r²SCAN+rVV10 gives RbNaWSe4 (P2_1/m, No. 11) a mean Bader charge (Rb) of 0.83 e, a mean Bader charge (Na) of 0.88 e, a mean Bader charge (W) of 1.46 e and a mean Bader charge (Se) of -0.79 e.
r2SCAN gives Mg(ClO4)2 (P2_1/c, No. 14) a mean Bader charge (Mg) of 1.80 e, a mean Bader charge (Cl) of 3.46 e and a mean Bader charge (O) of -1.09 e.
r2SCAN gives FePd2Ag (P4/mmm, No. 123) a mean Bader charge (Fe) of 0.77 e, a mean Bader charge (Pd) of -0.41 e and a mean Bader charge (Ag) of 0.06 e.
r2SCAN predicts that Zr4ZnO2 (Cmcm, No. 63) has a mean Bader charge (Zr) of 1.17 e, a mean Bader charge (Zn) of -1.64 e and a mean Bader charge (O) of -1.52 e.
r²SCAN+rVV10 predicts that Ra2Cu2NpSe5 (C2/m, No. 12) has a mean Bader charge (Ra) of 1.48 e, a mean Bader charge (Cu) of 0.36 e, a mean Bader charge (Np) of 1.84 e and a mean Bader charge (Se) of -1.10 e.
r2SCAN predicts that HfNb3Zn8 (P3m1, No. 156) has a mean Bader charge (Hf) of 1.27 e, a mean Bader charge (Nb) of 0.63 e and a mean Bader charge (Zn) of -0.39 e.
r²SCAN+rVV10 predicts that La6Sn2SbSe3 (C2/m, No. 12) has a mean Bader charge (La) of 1.56 e, a mean Bader charge (Sn) of -1.74 e, a mean Bader charge (Sb) of -1.64 e and a mean Bader charge (Se) of -1.42 e.
r²SCAN+rVV10 predicts that AgCSO3F3 (R-3, No. 148) has a mean Bader charge (Ag) of 0.76 e, a mean Bader charge (C) of 1.91 e, a mean Bader charge (S) of 3.41 e, a mean Bader charge (O) of -1.37 e and a mean Bader charge (F) of -0.66 e.
r²SCAN+U predicts that Mg2CrO2(BO3) (Pbam) has a mean Bader charge (Mg) of 1.76 e, a mean Bader charge (Cr) of 1.86 e, a mean Bader charge (B) of 2.41 e and a mean Bader charge (O) of -1.56 e.
r²SCAN+rVV10 gives C7H8Br2 (P-1, No. 2) a mean Bader charge (C) of -0.04 e, a mean Bader charge (H) of 0.05 e and a mean Bader charge (Br) of -0.07 e.
r2SCAN predicts that Ba2Zn (Cmc2_1, No. 36) has a mean Bader charge (Ba) of 0.78 e and a mean Bader charge (Zn) of -1.56 e.
r2SCAN predicts that Sc2OsIr (Fm-3m, No. 225) has a mean Bader charge (Sc) of 1.57 e, a mean Bader charge (Os) of -1.48 e and a mean Bader charge (Ir) of -1.67 e.
r2SCAN predicts that defect chalcopyrite ZnGa2S4 has a mean Bader charge (Zn) of 0.96 e, a mean Bader charge (Ga) of 1.32 e and a mean Bader charge (S) of -0.90 e.
r²SCAN+U gives BaCu(SeO3)2 (Pmn2_1, No. 31) a mean Bader charge (Ba) of 1.70 e, a mean Bader charge (Cu) of 1.27 e, a mean Bader charge (Se) of 2.01 e and a mean Bader charge (O) of -1.16 e.
r2SCAN gives Ca6O5F (C2/m, No. 12) a mean Bader charge (Ca) of 1.45 e, a mean Bader charge (O) of -1.56 e and a mean Bader charge (F) of -0.90 e.
r2SCAN gives Ni2RhGe (P2_1, No. 4) a mean Bader charge (Ni) of 0.06 e, a mean Bader charge (Rh) of -0.45 e and a mean Bader charge (Ge) of 0.32 e.
r2SCAN gives SrSnSe2F (P4/nmm) a mean Bader charge (Sr) of 1.62 e, a mean Bader charge (Sn) of 1.09 e, a mean Bader charge (Se) of -0.92 e and a mean Bader charge (F) of -0.86 e.
r2SCAN predicts that tellurohauchecornite (BiNi9TeS8) has a mean Bader charge (Bi) of 0.99 e, a mean Bader charge (Ni) of 0.49 e, a mean Bader charge (Te) of -0.06 e and a mean Bader charge (S) of -0.67 e.
r2SCAN predicts that Y2Ir3GaSi4 (P-4m2, No. 115) has a mean Bader charge (Y) of 1.79 e, a mean Bader charge (Ir) of -2.29 e, a mean Bader charge (Ga) of 0.19 e and a mean Bader charge (Si) of 0.77 e.
r2SCAN gives Ag3AuIn2 (Cmmm) a mean Bader charge (Ag) of -0.08 e, a mean Bader charge (Au) of -0.62 e and a mean Bader charge (In) of 0.43 e.
r2SCAN gives KTl(BH4)2 (R-3m, No. 166) a mean Bader charge (K) of 0.86 e, a mean Bader charge (Tl) of 0.76 e, a mean Bader charge (B) of 1.79 e and a mean Bader charge (H) of -0.65 e.
r²SCAN+U+rVV10 gives Cs2CoI4 (Pnma, No. 62) a mean Bader charge (Cs) of 0.84 e, a mean Bader charge (Co) of 0.87 e and a mean Bader charge (I) of -0.64 e.
r²SCAN+rVV10 gives CsRbTiTe3 (C2/m, No. 12) a mean Bader charge (Cs) of 0.79 e, a mean Bader charge (Rb) of 0.80 e, a mean Bader charge (Ti) of 1.49 e and a mean Bader charge (Te) of -1.03 e.
r2SCAN predicts that BaLaZnRuO6 (I-4, No. 82) has a mean Bader charge (Ba) of 1.58 e, a mean Bader charge (La) of 2.18 e, a mean Bader charge (Zn) of 1.40 e, a mean Bader charge (Ru) of 2.06 e and a mean Bader charge (O) of -1.20 e.